Calculated properties

Task: estimate the PET-OMat-S (machine-learned potential) result for neutral C in an interstitial position in Ca4AuAg2 (R-3m) (supercell size: 28 atoms, reference: pure elements).
Answer: E_form 2.3 eV

Q: What does DFT (LDA) give for the (110) surface of Y3Ru2Au (P4/mmm) (7.2 Å film)?
A: The mean density of states in a window of roughly ±0.2 eV centred on E_F is 1.097 states/eV per atom.

Q: What does optB88-vdW give for HfZrPt2S8 (P2/m)?
A: The theoretical band gap is 0.8 eV.

Q: What does DFT-HSE06 give for a neutral Sn vacancy in Pd8AuSn6 (R-3) (supercell size: 30 atoms, reference: pure elements) (remark: doubtful: it includes the strain energy of another functional's geometry)?
A: The E_form is 2.4 eV.

Q: What does DFT-PBEsol give for a Cr dopant on a Nb site (5-fold site) in gamma-Nb4N3 (I4/mmm) (1 of 20 replaced)?
A: The mean density of states in a window of roughly ±0.4 eV centred on E_F is 0.419 states/eV per atom, the spin polarization around the Fermi energy is 1.05 %, the M_tot per cell is 1.648 μB and the largest atomic spin magnetic moment is 1.756 μB.

Task: estimate the vdW-DF2 result for a Ga dopant on an Au site in Fe2RhAu (P4/mmm) (1 of 8 replaced).
Answer: mean density of states in a window of roughly ±0.4 eV centred on E_F 0.899 states/eV per atom, spin polarization around the Fermi energy -34.01 %, M_tot per cell 50.19 μB and largest atomic spin magnetic moment 2.775 μB

Task: estimate the DFT-r2SCAN result for HfZrW2Ag2 (Imma).
Answer: mean density of states in a window of roughly ±0.4 eV centred on E_F 0.470 states/eV per atom and mixing energy relative to HfWAg and ZrWAg in the P4/nmm structure 3.486 meV atom⁻¹

Q: What does HSE12s+SOC give for a (100)-cut slab of BaPdInSn2 (around 10 Å in thickness, indices relative to the ordered structure's axes, outermost In exchanged for Al)?
A: The theoretical band gap is 0.0 eV.

Task: estimate the vdW-DF3-opt2 result for a Pb dopant on a Ge site in post-perovskite magnesium metagermanate (Cmcm) (1 of 6 replaced).
Answer: substitution energy E_sub 3.5 eV

Q: What does DFT-PBEsol give for Sr19YAg8Zn4 (Cm)?
A: The mean density of states in a window of roughly ±0.4 eV centred on E_F is 0.843 states/eV per atom.

Task: estimate the DFT-PBEsol result for BaTa4O6 (P4/mmm).
Answer: mean density of states in a window of roughly ±0.4 eV centred on E_F 0.207 states/eV per atom

Task: estimate the DFT-HSE06 result for Ag2Au6Ga2Sb (Cm).
Answer: mean density of states in a window of roughly ±0.4 eV centred on E_F 0.258 states/eV per atom